We ran DFT-PBEsol on a (100)-oriented surface of HfSbTe (Immm, no. 71) (3.8 Å thin film) and found that its calculated lowest direct band-gap energy E_dir is 0.222 eV.

We ran DFT-HSE06 on a (100)-oriented surface of CoPTe (Pmn21, no. 31) (5.4 Å thin film) (remark: doubtful) and found that its calculated lowest direct band-gap energy E_dir is 0.744 eV.

When Al3PAs2 (C2, no. 5) is calculated with HISS, the calculated lowest direct band-gap energy E_dir is 2.425 eV and the direction-averaged hole mass mh (harmonic mean) is 0.294 m₀.

When Ba3O2 (I41md, no. 109) is calculated with DFT-HSE06 (remark: doubtful: the gap is so narrow that the bands may be crossed or inverted), the calculated lowest direct band-gap energy E_dir is 0.562 eV.

When a 2D sheet of HfZrS2Se2 (P21/m, no. 11) (2 layers thick) is calculated with HSE06+D3, the calculated lowest direct band-gap energy E_dir is 1.499 eV.

When a (010)-oriented surface of CdHg2S3 (Cc, no. 9) (6.2 Å thin film) is calculated with HISS+SOC, the calculated lowest direct band-gap energy E_dir is 2.320 eV.

When C54 RuAl2 is calculated with DFT (LDA) (remark: doubtful: the gap is so narrow that the bands may be crossed or inverted), the calculated lowest direct band-gap energy E_dir is 1.200 eV.

When bulk As2Se3 (phase not stated) is measured, the smallest direct gap is 2.2 eV (single crystal, optical absorption and photoconduction). We ran GW (G₀W₀@r2SCAN) on a sheet of As2Se3 (P-3m1) (2 layers) and found that its calculated lowest direct band-gap energy E_dir is 1.236 eV.